Computed values

Compound	Symmetry	Functional	Result
MoPd6Ga	P4/mmm	r2SCAN	Ga 4p orbital occupancy per atom 2.0; centre of gravity of the occupied Ga 4p states with respect to the Fermi energy -4.13 eV
monoclinic CsTi₅Se₈	C2/m	r2SCAN	largest spin magnetic moment in an atom-centered sphere 0.73 μ_B
CaBiO2(NO3)	Imm2	r²SCAN+rVV10	m_e* 1.10 m_e
NdCuAl	P-62m	r2SCAN	CIELAB lightness L* 79; colour parameter a* -1; colour coordinate b* 2; colour coordinate C* (CIELAB) 2
orthorhombic Rb₂NiFeS₄	Fddd	r²SCAN+rVV10	total magnetic moment per atom 0.25 μB/atom
monoclinic Pu₆P₅Cl	C2/m	r2SCAN	PDOS(E_F) of plutonium 6d orbitals per eV per atom of Pu 0.16; PDOS(E_F) of plutonium 5f orbitals per eV per atom of Pu 1.49; PDOS(E_F) of phosphorus 3p orbitals per eV per atom of P 0.061; PDOS(E_F) of chlorine 3p orbitals per eV per atom of Cl 0.024
trigonal La₃In₂Al	P3̄m1	r2SCAN	compression modulus 52 GPa
monoclinic C₁₀H₁₆Cl₂N₂O₄	P2₁/c	r²SCAN+rVV10	electron density-of-states effective mass 24 m_e; effective density of states in the conduction band at 300 K 3e+21 cm⁻³; energy offset of the second conduction band from the first 0.00 eV; m_h* 9.2 m_e; m_h* (DOS) 8.3 m_e; effective density of states for holes at T = 300 K 6e+20 cm⁻³